First-principles data

With BEEF-vdW, we obtain for Nd$_{3}$Ni$_{13}$B$_{2}$ in P6/mmm, hexagonal a longitudinal speed of sound of 5.24 km/s, a transverse speed of sound of 2.83 km/s and a Debye temperature of 393 K. Measurements on it find a Debye temperature of 285.9 K (calorimetric). With HSEsol, we obtain for Ag$_{2}$GeS$_{3}$ in Cmc2$_{1}$, orthorhombic a formation energy of -0.3 eV per atom. Experiment gives it a formation enthalpy of -198 kJ/mol (298 K, EMF).